We ran r2SCAN+rVV10 on trigonal SbAsSe3 (space group P3_1) and found that its magnetic moment per atom is 0.00 μB per atom.
We ran r²SCAN on Fe3Co5NiGe3 (space group P3m1) and found that its formation energy per atom is -0.17 eV/atom.
When chalcopyrite ZnGeSb2 (space group I-42d) is calculated with r²SCAN, the magnetic moment per atom is 0.00 μB per atom.
When Ba3RhSe5 (space group P-1) is calculated with r²SCAN, the magnetic moment per atom is 0.00 μB per atom.
We ran r2SCAN+rVV10 on Y2Pt2Te5 (space group R-3m) and found that its magnetic moment per atom is 0.00 μB per atom.
When orthorhombic MnCs2S2 (space group Ibam) is calculated with HSE, the theoretical smallest valence-to-conduction band separation at the same k-point is 3.59 eV, the density ρ is 3.82 g/cm³ and the E_hull (compound itself excluded from the hull) is -44 meV/atom.
When MgIn2Te4 (space group I-42m) is calculated with r2SCAN+rVV10, the atomic volume is 35.1 Å³ per atom.
We ran r2SCAN+rVV10 on Eu(SH)Br (space group P63mc) (remark: the magnetic order is undecided) and found that its max. atomic moment is 6.85 μ_B, its magnetization is 0.79 T and its FM stabilisation energy against the most favourable competing order is 0.0 meV per magnetic atom.
Experiment gives Be2SiO4 (phenacite, R-3) a density of 3 g/cm³. When tetragonal beryllium silicate (space group I-4) is calculated with r²SCAN, the density ρ is 3.07 g/cm³ and the cohesive energy per atom is 6.28 eV/atom.
We ran r2SCAN+rVV10 on tetragonal AlMn2AgTe4(1 0 2) surface (space group P-4m2) (remark: perhaps lowered by a distortion) and found that its surface energy is 0.54 J/m^2.
When Sr2AlS3 (space group P21) is calculated with r²SCAN, the formation energy per atom is -1.94 eV/atom.
When orthorhombic Pd3Ge2O5 (space group Cmmm) is calculated with r²SCAN, the max. atomic moment is 0.21 μ_B, the magnetization is 0.00 T, the Fermi-level spin polarization magnitude is 0.00 % and the FM stabilisation energy against the most favourable competing order is -6 meV per magnetic atom.